DFT results

According to HSE06, Sr3Zn4Si2 in C2/m (at 6 GPa) has a density of states within about 0.2 eV of the Fermi level of 0.304 states/eV per atom.
At the PBEsol level, Co₄Ni₃Pd in P2/m shows a density of states within about 0.2 eV of the Fermi level of 1.073 states/eV per atom, a spin polarisation near the Fermi level of -72.73 % and a largest spin moment on one atom of 1.731 μB.
According to PBEsol, VCuAl in P4/nmm (-1.5% biaxial strain in the (100) plane) has a density of states within about 0.2 eV of the Fermi level of 0.554 states/eV per atom, an energy relative to the unstrained cell of 4.355 meV/atom and a mean in-plane stress, positive in tension of -3.190 GPa.
At the AM05 level, W₃Ni in Pm3̄n shows a density of states within about 0.2 eV of the Fermi level of 1.041 states/eV per atom.